bare, unpassivated (0001) surface of the α polymorph of Al2O3, surface Al atom (bonded to 3 O, and to N of the adsorbate; 0.3 Å above the adsorbate-free surface's top heavy atom) beside reacted SiH3(NEt2) (split into C4H12NSi (on Al and O) and H (on Al)), at a coverage of 0.73/nm² | r2SCAN ΔSCF on r2SCAN+rVV10 geometries (remark: its lab check passed, but had no case like this; its calibration, in a metal, may not carry over; other products may be lower) | aluminum 2p3/2 ionisation energy referred to the adsorbate-free surface's vacuum level after calibration against a single measured line 78.14 eV